Relaxed structures from a DFT study of these cases:
- a C vacancy with added 3 H near the interface of nitrided SiO2 on the polar faces of 4H-SiC
- a C vacancy near the interface of nitrided SiO2 on the polar faces of 4H-SiC

They can include metastable forms and reference structures, such as a clean host or a free molecule. Learned potentials proposed many of the starting structures, and made any amorphous part.

A periodic cell (C82H6N13O62Si122, net moment 1 μB), relaxed in r2SCAN:
285
Lattice="11.0972 0 0 -0.4268 11.089 0 -0.4669 -0.38 26.8402" pbc="T T T"
C 7.986 0.704 0.535
C 2.026 2.061 0.706
C 6.342 6.517 0.749
C 3.287 7.289 0.686
C 0.209 7.95 0.678
C 10.129 2.941 0.788
N 5.006 1.38 0.911
C 1.216 5.06 0.853
N 8.376 8.786 0.875
N 5.407 9.567 0.854
N 2.45 10.251 0.93
N 10.543 10.972 0.887
N 7.096 3.611 0.96
N 4.195 4.286 0.961
N 9.25 5.826 0.997
Si 7.106 10.007 1.242
Si 1.576 0.325 1.349
Si 9.729 1.136 1.298
Si 6.682 1.906 1.339
Si 5.029 7.854 1.269
Si 1.995 8.552 1.321
Si 10.046 9.29 1.285
Si 4.141 10.76 1.347
Si 3.759 2.591 1.35
Si 0.764 3.335 1.416
Si 8.777 4.138 1.422
Si 5.843 4.779 1.428
Si 2.946 5.515 1.416
Si 8.05 7.078 1.396
Si -0.159 6.251 1.456
C 1.578 0.38 3.237
C 9.683 1.135 3.202
C 6.712 1.861 3.229
C 3.715 2.594 3.246
C 4.997 7.772 3.186
C 1.993 8.496 3.216
C 10.126 9.239 3.199
C 7.134 10.028 3.171
C 4.146 10.735 3.234
C 0.747 3.337 3.282
C 8.832 4.09 3.29
C 5.857 4.829 3.295
C 2.885 5.562 3.282
C -0.12 6.287 3.306
C 7.982 7.058 3.272
Si 3.714 9.005 3.844
Si 8.84 10.488 3.836
Si 6.286 0.143 3.856
Si 3.289 0.873 3.873
Si 0.299 1.608 3.869
Si 8.409 2.355 3.879
Si 5.428 3.091 3.89
Si 2.455 3.829 3.904
Si 10.548 4.562 3.913
Si 7.558 5.33 3.915
Si 4.584 6.064 3.897
Si 1.591 6.781 3.889
Si 9.691 7.54 3.898
Si 6.701 8.299 3.851
Si 0.721 9.739 3.857
C 6.296 0.143 5.749
C 3.715 9.003 5.75
C 8.842 10.48 5.746
C 3.295 0.876 5.765
C 0.298 1.612 5.759
C 8.416 2.353 5.774
C 5.434 3.094 5.782
C 2.45 3.832 5.79
C 10.549 4.569 5.793
C 7.558 5.326 5.798
C 4.581 6.064 5.787
C 1.586 6.778 5.774
C 9.69 7.538 5.787
C 6.696 8.284 5.763
C 0.728 9.736 5.754
Si 1.578 0.378 6.363
Si 9.693 1.111 6.386
Si 6.713 1.862 6.404
Si 3.729 2.599 6.404
Si 0.736 3.336 6.4
Si 8.835 4.085 6.4
Si 5.853 4.825 6.417
Si 2.876 5.561 6.408
Si -0.128 6.302 6.402
Si 7.98 7.052 6.413
Si 4.995 7.786 6.408
Si 2.005 8.496 6.377
Si 10.122 9.259 6.405
Si 7.134 10.001 6.395
Si 4.167 10.737 6.358
C 1.582 0.375 8.243
C 4.181 10.743 8.232
C 9.697 1.105 8.269
C 6.714 1.866 8.296
C 3.734 2.602 8.29
C 0.737 3.335 8.283
C 8.829 4.09 8.275
C 5.847 4.825 8.308
C 2.876 5.563 8.293
C -0.133 6.307 8.282
C 7.98 7.049 8.309
C 4.989 7.784 8.307
C 1.999 8.487 8.261
C 10.125 9.262 8.306
C 7.132 9.998 8.295
Si 2.463 10.228 8.743
Si -0.106 -0.103 8.935
Si 7.992 0.633 8.93
Si 5.007 1.367 8.929
Si 2.034 2.078 8.889
Si 10.095 2.84 8.865
Si 7.132 3.596 8.933
Si 4.143 4.328 8.948
Si 1.161 5.093 8.89
Si 9.266 5.806 8.93
Si 6.269 6.552 8.944
Si 3.28 7.286 8.949
Si 0.296 8.019 8.948
Si 8.415 8.776 8.94
Si 5.421 9.506 8.935
H 2.674 10.106 10.191
C 10.082 2.841 10.718
C -0.115 -0.088 10.846
C 7.987 0.641 10.832
C 5.021 1.387 10.831
C 2.029 2.083 10.752
C 7.138 3.608 10.831
C 1.156 5.108 10.757
C 9.257 5.797 10.835
C 6.263 6.556 10.842
C 8.413 8.784 10.839
C 5.409 9.499 10.846
C 4.141 4.332 10.861
C 3.262 7.284 10.866
C 0.254 7.984 10.863
Si 0.723 3.342 11.165
Si 9.703 1.151 11.443
Si 6.711 1.887 11.448
Si 8.858 4.067 11.441
Si 7.983 7.052 11.443
H 3.116 0.025 11.5
Si 3.704 2.597 11.466
Si 5.86 4.829 11.481
Si 2.834 5.54 11.499
Si -0.141 6.261 11.495
Si 4.971 7.768 11.499
Si 10.121 9.279 11.485
H 1.63 9.908 11.471
Si 7.122 10.009 11.465
Si 1.534 0.461 11.616
Si 1.924 8.402 11.607
Si 4.218 10.776 11.565
C 0.728 3.321 12.893
C 9.723 1.174 13.345
C 6.687 1.884 13.326
C 7.997 7.059 13.31
C 3.687 2.6 13.384
C 8.897 4.052 13.363
C 5.901 4.832 13.397
C 2.822 5.496 13.442
C 4.966 7.724 13.422
C 10.12 9.309 13.403
C 7.118 10.011 13.358
C 4.168 10.709 13.448
C -0.134 6.246 13.458
C 1.959 8.437 13.471
C 1.572 0.428 13.591
Si 8.407 2.363 13.939
Si 2.21 3.731 13.903
Si -0.381 4.386 13.914
Si 7.658 5.332 13.933
Si 6.278 0.162 13.997
Si 0.344 1.85 13.951
Si 5.424 3.128 14.001
Si 9.675 7.58 13.974
Si 6.699 8.264 13.981
Si 3.687 8.97 13.975
Si 8.813 10.556 13.96
Si 3.34 0.888 14.06
Si 4.551 5.962 14.062
Si 1.559 6.7 14.139
Si 0.714 9.732 14.126
C 0.724 3.325 15.219
H 6.707 8.256 15.462
O 8.413 2.206 15.582
O 7.941 5.452 15.55
O 3.497 8.911 15.603
O 8.577 10.749 15.599
N 6.336 0.428 15.736
O 3.657 0.986 15.683
O 4.554 5.689 15.705
N 9.506 7.768 15.689
N 5.387 3.116 15.764
N 1.623 6.756 15.912
N 0.738 9.407 15.872
Si 7.958 0.771 16.224
Si 5.085 1.481 16.326
H 0.71 3.31 16.308
Si 2.135 8.403 16.331
Si 8.976 6.315 16.449
Si 5.009 4.504 16.742
O 10.337 5.43 16.738
Si -0.627 8.759 16.737
Si 0.594 6.233 17.22
O 6.116 5.175 17.732
O 7.965 0.885 17.803
O 3.905 3.937 17.833
O 8.212 6.778 17.767
O 0.013 7.664 17.765
O 4.943 1.544 17.944
O 2.591 8.38 17.86
O 9.742 9.676 17.856
Si 6.866 6.354 18.539
O 1.15 5.635 18.642
O 5.947 7.68 18.699
O 0.286 0.64 18.829
Si 4.001 2.603 18.766
O 2.528 1.977 18.969
Si 10.01 10.467 19.235
Si 7.634 0.392 19.298
O 6.04 10.346 19.329
Si 2.472 8.841 19.387
O 2.075 10.408 19.377
Si 1.728 0.73 19.571
O 9.012 -0.233 19.826
Si 5.54 8.845 19.751
O 7.428 5.815 19.949
O 3.953 8.786 20.022
O 10.136 6.224 20.136
Si 0.678 6.369 20.05
O 1.438 7.825 20.128
O 7.405 1.74 20.157
O 4.618 2.842 20.231
O -0.372 9.799 20.568
Si 8.798 5.528 20.764
O 8.921 3.9 20.88
O 6.243 8.449 21.146
O 1.421 0.859 21.172
Si 7.916 2.715 21.358
O 1.186 5.63 21.404
Si 5.121 2.628 21.749
Si 0.212 10.669 21.832
O 6.545 3.387 21.926
O 5.421 1.079 22.146
O 8.566 6.152 22.227
O 7.586 10.434 22.172
O 8.656 1.84 22.509
Si 6.601 9.209 22.509
O 10.527 0.041 22.774
O 3.976 3.129 22.758
O 1.265 9.9 22.797
Si 8.973 0.33 23.006
Si 1.288 5.779 23.005
O 5.293 9.809 23.239
O 2.344 6.923 23.438
Si 5.272 0.24 23.524
Si 7.721 6.617 23.499
O 7.326 8.171 23.469
O 1.822 4.376 23.575
O 6.389 5.708 23.66
O -0.107 6.135 23.728
O 3.714 0.23 23.872
Si 3.181 3.664 24.047
Si 2.034 10.357 24.156
O 8.631 0.012 24.575
O 4.587 7.32 24.692
O 6.142 0.866 24.762
O 4.198 4.681 24.788
Si 5.293 5.863 24.826
O 8.626 6.535 24.815
Si 2.989 7.525 24.783
O 2.573 9.059 24.93
O 1.498 0.129 25.119
O 2.651 2.528 25.07
Si 10.119 6.053 25.09
O -0.056 2.16 25.197
O 8.265 2.37 25.34
Si 7.6 0.867 25.505
O 9.979 4.469 25.451
Si 1.419 1.651 25.673
Si 9.731 2.912 25.81
O 2.522 6.7 26.11
O -0.289 7.147 26.11
O 6.136 5.865 26.2
H 0.794 4.687 26.603

A periodic cell (C82H6N13O62Si122, charge -1), relaxed in r2SCAN:
285
Lattice="11.0972 0 0 -0.4268 11.089 0 -0.4669 -0.38 26.8402" pbc="T T T"
C 7.985 0.706 0.537
C 2.027 2.064 0.708
C 3.288 7.292 0.691
C 0.209 7.953 0.682
C 10.129 2.944 0.79
C 6.341 6.52 0.754
N 5.006 1.382 0.913
C 1.216 5.064 0.854
N 8.376 8.789 0.878
N 5.407 9.568 0.857
N 2.451 10.254 0.931
N 10.544 10.975 0.887
N 7.096 3.614 0.963
N 4.196 4.289 0.963
N 9.251 5.829 0.997
Si 9.729 1.138 1.303
Si 6.681 1.908 1.347
Si 5.029 7.856 1.281
Si 1.996 8.555 1.329
Si 10.046 9.293 1.292
Si 7.105 10.009 1.251
Si 1.577 0.328 1.356
Si 3.76 2.594 1.358
Si 0.765 3.339 1.419
Si 8.777 4.141 1.429
Si 5.843 4.781 1.436
Si 2.946 5.518 1.423
Si 8.05 7.08 1.404
Si 4.141 10.762 1.356
Si -0.158 6.255 1.463
C 1.578 0.383 3.239
C 9.682 1.138 3.2
C 6.711 1.862 3.233
C 3.715 2.596 3.249
C 4.996 7.776 3.193
C 1.995 8.499 3.22
C 10.126 9.242 3.2
C 7.132 10.031 3.176
C 4.146 10.737 3.239
C 0.748 3.342 3.28
C 8.832 4.093 3.292
C 5.857 4.832 3.298
C 2.886 5.566 3.286
C -0.119 6.291 3.308
C 7.982 7.061 3.275
Si 8.84 10.491 3.842
Si 6.283 0.145 3.87
Si 3.291 0.874 3.883
Si 0.297 1.614 3.871
Si 8.408 2.358 3.886
Si 5.427 3.093 3.899
Si 2.455 3.832 3.912
Si 10.549 4.566 3.92
Si 7.558 5.332 3.923
Si 4.585 6.066 3.907
Si 1.593 6.786 3.901
Si 9.692 7.542 3.905
Si 6.702 8.301 3.861
Si 3.714 9.009 3.858
Si 0.723 9.741 3.865
C 0.293 1.621 5.748
C 8.842 10.484 5.745
C 6.288 0.143 5.763
C 3.295 0.877 5.769
C 8.414 2.357 5.774
C 5.433 3.096 5.785
C 2.45 3.835 5.792
C 10.55 4.574 5.795
C 7.559 5.328 5.801
C 4.582 6.067 5.792
C 1.589 6.784 5.78
C 9.691 7.541 5.788
C 6.698 8.286 5.767
C 3.716 9.006 5.759
C 0.729 9.738 5.753
Si 1.571 0.387 6.361
Si 9.693 1.116 6.389
Si 6.712 1.864 6.414
Si 3.728 2.6 6.416
Si 0.737 3.338 6.407
Si 8.837 4.088 6.408
Si 5.853 4.826 6.426
Si 2.877 5.564 6.42
Si -0.124 6.307 6.412
Si 7.982 7.054 6.422
Si 4.996 7.789 6.423
Si 2.009 8.505 6.399
Si 10.124 9.263 6.411
Si 7.136 10.003 6.405
Si 4.155 10.736 6.393
C 1.565 0.393 8.21
C 9.694 1.111 8.265
C 6.715 1.868 8.298
C 3.734 2.6 8.293
C 0.738 3.339 8.283
C 8.832 4.094 8.277
C 5.849 4.824 8.312
C 2.879 5.565 8.295
C -0.127 6.313 8.286
C 7.985 7.05 8.312
C 4.994 7.784 8.313
C 2.008 8.497 8.275
C 10.129 9.265 8.302
C 7.138 10 8.295
C 4.166 10.738 8.276
Si 2.426 10.254 8.804
Si -0.107 -0.098 8.935
Si 7.994 0.635 8.936
Si 5.01 1.371 8.946
Si 2.03 2.07 8.899
Si 10.099 2.842 8.87
Si 7.137 3.597 8.94
Si 1.165 5.093 8.898
Si 9.274 5.809 8.938
Si 8.424 8.778 8.947
Si 4.142 4.325 8.957
Si 6.273 6.552 8.951
Si 3.282 7.288 8.974
Si 0.306 8.028 8.958
Si 5.433 9.503 8.954
H 1.991 10.214 10.246
C 10.089 2.84 10.719
C -0.133 -0.092 10.838
C 7.996 0.641 10.833
C 5.042 1.392 10.832
C 2.023 2.037 10.757
C 7.153 3.61 10.833
C 1.164 5.096 10.76
C 9.275 5.802 10.838
C 6.274 6.545 10.845
C 8.438 8.775 10.84
C 5.476 9.483 10.847
C 4.143 4.314 10.864
C 3.261 7.265 10.875
C 0.278 8.004 10.864
Si 0.739 3.316 11.167
H 3.083 9.59 11.335
Si 9.714 1.148 11.441
Si 6.72 1.886 11.446
Si 8.873 4.071 11.441
Si 7.994 7.05 11.442
H 3.099 0.049 11.468
Si 3.696 2.572 11.461
Si 5.863 4.819 11.479
Si 2.844 5.542 11.493
Si -0.113 6.277 11.494
Si 4.976 7.76 11.492
Si 10.141 9.281 11.481
Si 7.152 10 11.46
Si 4.221 10.744 11.51
Si 1.56 0.32 11.617
Si 1.942 8.529 11.6
C 0.735 3.32 12.895
C 9.728 1.176 13.344
C 6.695 1.885 13.324
C 8.003 7.058 13.311
C 3.689 2.595 13.383
C 8.905 4.055 13.364
C 5.904 4.83 13.396
C 2.828 5.496 13.441
C 4.971 7.725 13.422
C 10.127 9.31 13.405
C 7.13 10.011 13.356
C 4.169 10.708 13.422
C -0.125 6.251 13.455
C 1.963 8.448 13.481
C 1.563 0.431 13.621
Si 8.415 2.363 13.933
Si 2.216 3.732 13.901
Si -0.37 4.389 13.909
Si 7.662 5.33 13.928
Si 6.276 0.159 13.977
Si 3.338 0.878 14.047
Si 0.355 1.848 13.951
Si 5.424 3.123 13.99
Si 9.684 7.581 13.968
Si 6.703 8.266 13.974
Si 3.69 8.978 13.971
Si 8.822 10.557 13.957
Si 4.554 5.965 14.055
Si 1.568 6.711 14.125
Si 0.723 9.739 14.127
C 0.725 3.34 15.219
H 6.717 8.257 15.457
O 8.414 2.207 15.581
O 7.94 5.449 15.551
O 3.508 8.912 15.607
O 8.585 10.748 15.6
N 6.338 0.422 15.725
O 3.664 0.977 15.677
O 4.563 5.69 15.704
N 9.514 7.761 15.69
N 5.39 3.111 15.76
N 1.625 6.752 15.912
N 0.741 9.404 15.884
Si 7.959 0.769 16.209
Si 5.089 1.473 16.312
H 0.71 3.333 16.308
Si 2.14 8.4 16.318
Si 8.979 6.311 16.443
Si 5.012 4.499 16.73
O 10.334 5.424 16.75
Si -0.62 8.75 16.736
Si 0.597 6.229 17.212
O 6.114 5.165 17.736
O 7.962 0.88 17.794
O 3.908 3.934 17.829
O 8.214 6.771 17.765
O 0.012 7.654 17.775
O 4.947 1.537 17.936
O 2.593 8.374 17.855
O 9.737 9.66 17.862
Si 6.867 6.347 18.53
O 1.151 5.629 18.643
O 5.948 7.675 18.698
O 0.288 0.631 18.823
Si 4.003 2.596 18.751
O 2.529 1.97 18.96
Si 10.007 10.462 19.23
Si 7.634 0.392 19.285
O 6.044 10.341 19.329
Si 2.473 8.835 19.377
O 2.077 10.403 19.383
Si 1.73 0.725 19.561
Si 5.541 8.84 19.745
O 9.014 -0.221 19.825
O 7.425 5.815 19.948
Si 0.677 6.371 20.041
O 3.954 8.783 20.019
O 7.399 1.738 20.15
O 10.134 6.224 20.139
O 1.44 7.824 20.131
O 4.611 2.831 20.226
O -0.378 9.8 20.571
Si 8.795 5.527 20.759
O 8.918 3.898 20.877
O 6.241 8.446 21.145
O 1.419 0.861 21.163
Si 7.91 2.713 21.349
O 1.181 5.634 21.403
Si 5.117 2.625 21.74
Si 0.21 10.675 21.826
O 6.539 3.387 21.916
O 5.422 1.078 22.146
O 8.563 6.145 22.227
O 7.593 10.425 22.172
O 8.645 1.838 22.504
Si 6.601 9.206 22.506
O 10.527 0.052 22.773
O 3.975 3.127 22.755
O 1.262 9.908 22.796
Si 8.972 0.331 23.004
Si 1.283 5.781 23.002
O 5.297 9.811 23.238
O 2.338 6.924 23.44
Si 5.275 0.242 23.524
Si 7.72 6.612 23.499
O 7.321 8.165 23.467
O 1.822 4.377 23.568
O 6.39 5.703 23.665
O -0.109 6.133 23.73
O 3.716 0.231 23.87
Si 3.179 3.664 24.043
Si 2.033 10.361 24.155
O 8.629 0.013 24.573
O 4.585 7.32 24.679
O 6.144 0.868 24.761
O 4.196 4.682 24.783
Si 5.291 5.865 24.828
O 8.627 6.536 24.815
Si 2.988 7.526 24.784
O 2.572 9.062 24.925
O 1.499 0.133 25.118
O 2.648 2.529 25.066
Si 10.119 6.054 25.095
O -0.055 2.162 25.199
O 8.267 2.369 25.339
O 9.977 4.469 25.45
Si 7.601 0.866 25.51
Si 1.42 1.654 25.679
Si 9.732 2.912 25.816
O 2.529 6.703 26.112
O -0.289 7.15 26.11
O 6.128 5.873 26.202
H 0.796 4.694 26.604

A periodic cell (C82H6N13O62Si122, charge +1), relaxed in r2SCAN:
285
Lattice="11.0972 0 0 -0.4268 11.089 0 -0.4669 -0.38 26.8402" pbc="T T T"
C 7.989 0.701 0.538
C 2.03 2.058 0.708
C 6.347 6.514 0.748
C 3.29 7.286 0.685
C 0.213 7.947 0.678
C 10.133 2.938 0.79
N 5.011 1.378 0.914
C 1.22 5.057 0.856
N 8.38 8.783 0.877
N 5.411 9.565 0.856
N 2.454 10.249 0.933
N 10.547 10.969 0.889
N 7.1 3.609 0.964
N 4.2 4.284 0.964
N 9.254 5.823 1
Si 7.11 10.005 1.237
Si 1.58 0.323 1.345
Si 9.733 1.134 1.295
Si 6.686 1.904 1.337
Si 3.762 2.588 1.346
Si 5.033 7.851 1.264
Si 1.998 8.549 1.317
Si 10.05 9.287 1.281
Si 4.145 10.757 1.343
Si 0.768 3.331 1.414
Si 8.781 4.135 1.42
Si 5.847 4.776 1.425
Si 2.951 5.513 1.413
Si 8.054 7.075 1.393
Si -0.154 6.248 1.454
C 1.582 0.376 3.238
C 9.689 1.131 3.205
C 6.717 1.859 3.23
C 3.719 2.592 3.248
C 5 7.77 3.186
C 1.997 8.493 3.217
C 10.129 9.236 3.2
C 7.138 10.025 3.171
C 4.15 10.732 3.235
C 0.751 3.333 3.285
C 8.836 4.087 3.292
C 5.861 4.827 3.297
C 2.889 5.559 3.284
C -0.117 6.284 3.307
C 7.985 7.055 3.274
Si 6.291 0.141 3.849
Si 6.704 8.296 3.846
Si 3.717 9.002 3.838
Si 8.844 10.484 3.832
Si 3.293 0.871 3.867
Si 0.304 1.604 3.867
Si 8.414 2.352 3.876
Si 5.432 3.088 3.886
Si 2.459 3.826 3.9
Si 10.552 4.558 3.911
Si 7.562 5.327 3.912
Si 4.588 6.062 3.893
Si 1.594 6.777 3.884
Si 9.695 7.536 3.894
Si 0.724 9.736 3.851
C 6.302 0.143 5.747
C 3.717 9.002 5.75
C 8.845 10.477 5.749
C 3.299 0.875 5.764
C 0.304 1.607 5.765
C 8.424 2.349 5.776
C 5.439 3.092 5.784
C 2.454 3.831 5.793
C 10.554 4.563 5.796
C 7.563 5.322 5.8
C 4.584 6.063 5.79
C 1.588 6.773 5.773
C 9.693 7.534 5.789
C 6.699 8.282 5.766
C 0.73 9.732 5.754
Si 4.173 10.738 6.343
Si 1.585 0.372 6.356
Si 9.699 1.106 6.383
Si 6.72 1.861 6.396
Si 3.734 2.599 6.398
Si 0.742 3.331 6.398
Si 8.84 4.081 6.396
Si 5.857 4.824 6.412
Si 2.879 5.56 6.403
Si -0.125 6.296 6.396
Si 7.982 7.049 6.409
Si 4.996 7.786 6.403
Si 2.005 8.491 6.364
Si 10.123 9.255 6.398
Si 7.137 9.998 6.389
C 4.189 10.749 8.223
C 1.596 0.363 8.253
C 9.708 1.098 8.275
C 6.724 1.867 8.296
C 3.739 2.604 8.293
C 0.745 3.326 8.291
C 8.835 4.085 8.276
C 5.85 4.826 8.311
C 2.877 5.564 8.296
C -0.133 6.298 8.281
C 7.98 7.046 8.312
C 4.986 7.787 8.313
C 1.994 8.481 8.255
C 10.124 9.257 8.31
C 7.132 9.998 8.299
Si 2.483 10.211 8.716
Si -0.094 -0.114 8.93
Si 8 0.631 8.926
Si 5.018 1.376 8.912
Si 2.045 2.068 8.885
Si 10.1 2.834 8.864
Si 7.138 3.599 8.929
Si 4.146 4.333 8.943
Si 1.163 5.087 8.887
Si 9.264 5.801 8.927
Si 6.267 6.555 8.942
Si 3.275 7.288 8.941
Si 0.288 8.008 8.934
Si 8.411 8.774 8.935
Si 5.418 9.512 8.924
H 2.696 10.081 10.157
C 10.089 2.832 10.721
C 8.002 0.64 10.836
C 5.044 1.431 10.825
C 2.054 2.049 10.762
C 7.142 3.62 10.832
C 1.155 5.095 10.759
C 9.244 5.791 10.836
C 6.248 6.572 10.846
C 8.391 8.788 10.839
C -0.069 -0.11 10.854
C 4.138 4.352 10.862
C 3.234 7.32 10.871
C 0.21 7.958 10.858
C 5.357 9.528 10.85
Si 0.728 3.328 11.167
Si 8.861 4.063 11.446
Si 7.972 7.051 11.447
H 3.164 0.014 11.492
Si 9.72 1.146 11.452
Si 6.74 1.909 11.454
Si 3.715 2.623 11.476
Si 5.86 4.84 11.487
Si 2.825 5.544 11.506
Si -0.162 6.233 11.501
Si 4.954 7.779 11.51
Si 10.099 9.268 11.494
H 1.658 9.847 11.462
Si 7.113 10.018 11.471
Si 1.839 8.34 11.616
Si 4.276 10.876 11.575
Si 1.537 0.472 11.654
C 0.735 3.311 12.896
C 6.693 1.884 13.329
C 7.993 7.056 13.313
C 9.731 1.166 13.352
C 3.694 2.604 13.389
C 8.9 4.046 13.368
C 5.902 4.833 13.401
C 2.82 5.495 13.446
C 4.961 7.724 13.428
C 10.114 9.303 13.406
C 7.113 10.009 13.36
C 4.163 10.714 13.43
C -0.135 6.237 13.463
C 1.951 8.434 13.46
C 1.589 0.412 13.583
Si 8.413 2.359 13.95
Si 2.214 3.728 13.91
Si -0.38 4.376 13.921
Si 7.66 5.328 13.941
Si 6.285 0.165 14.007
Si 0.345 1.846 13.956
Si 5.432 3.132 14.013
Si 9.67 7.572 13.984
Si 6.697 8.261 13.989
Si 3.682 8.966 13.972
Si 8.809 10.549 13.97
Si 3.348 0.896 14.071
Si 4.55 5.958 14.072
Si 0.705 9.719 14.136
Si 1.556 6.691 14.152
C 0.732 3.31 15.223
H 6.702 8.257 15.469
O 8.417 2.195 15.588
O 7.948 5.447 15.553
O 3.475 8.937 15.591
O 8.569 10.739 15.602
N 6.33 0.426 15.737
O 3.66 0.986 15.685
O 4.55 5.685 15.709
N 9.501 7.766 15.693
N 5.392 3.116 15.77
N 1.627 6.764 15.913
N 0.73 9.408 15.87
Si 7.956 0.763 16.238
Si 5.086 1.484 16.34
H 0.717 3.29 16.312
Si 2.129 8.412 16.343
Si 8.98 6.309 16.459
O 10.348 5.429 16.726
Si -0.637 8.76 16.745
Si 5.012 4.506 16.757
Si 0.599 6.233 17.228
O 6.121 5.181 17.732
O 7.952 0.878 17.811
O 3.908 3.933 17.838
O 8.22 6.772 17.773
O 0.017 7.666 17.761
O 2.599 8.389 17.862
O 9.739 9.679 17.858
O 4.942 1.543 17.95
O 1.156 5.635 18.643
Si 6.872 6.355 18.553
O 5.957 7.683 18.705
O 0.293 0.635 18.828
Si 4.002 2.603 18.782
O 2.529 1.976 18.976
Si 10.014 10.467 19.244
Si 7.633 0.391 19.316
O 6.04 10.345 19.341
Si 2.477 8.842 19.397
O 2.082 10.409 19.38
Si 1.731 0.729 19.58
O 9.016 -0.232 19.829
Si 5.546 8.842 19.765
O 7.435 5.809 19.955
O 3.957 8.779 20.027
O 10.143 6.218 20.135
Si 0.684 6.364 20.06
O 1.44 7.822 20.125
O 7.412 1.744 20.164
O 4.628 2.843 20.239
O -0.366 9.795 20.569
Si 8.806 5.526 20.775
O 8.93 3.9 20.892
O 1.421 0.854 21.178
O 6.248 8.443 21.157
Si 7.923 2.715 21.37
O 1.196 5.626 21.409
Si 5.129 2.628 21.76
Si 0.216 10.662 21.839
O 6.552 3.387 21.936
O 5.427 1.077 22.151
O 8.574 6.161 22.231
O 7.585 10.434 22.174
O 8.665 1.837 22.515
Si 6.604 9.208 22.52
O 10.529 0.03 22.779
O 3.979 3.127 22.763
O 1.271 9.893 22.8
Si 8.976 0.325 23.011
Si 1.296 5.776 23.011
O 5.295 9.807 23.246
O 2.354 6.92 23.44
Si 5.274 0.238 23.529
Si 7.726 6.621 23.505
O 7.333 8.175 23.481
O 1.827 4.374 23.584
O 6.395 5.71 23.661
O -0.101 6.134 23.73
O 3.715 0.229 23.874
Si 3.186 3.662 24.054
Si 2.039 10.353 24.16
O 8.632 0.008 24.579
O 4.594 7.318 24.707
O 6.142 0.865 24.768
O 4.205 4.678 24.794
Si 5.3 5.86 24.829
O 8.632 6.532 24.821
Si 2.996 7.522 24.787
O 2.578 9.057 24.937
O 1.501 0.124 25.124
O 2.657 2.525 25.077
Si 10.125 6.051 25.09
O -0.052 2.156 25.199
O 8.268 2.369 25.344
Si 7.602 0.866 25.504
O 9.987 4.468 25.456
Si 1.424 1.648 25.671
Si 9.736 2.909 25.808
O 2.522 6.696 26.112
O -0.283 7.143 26.113
O 6.145 5.857 26.203
H 0.797 4.682 26.606
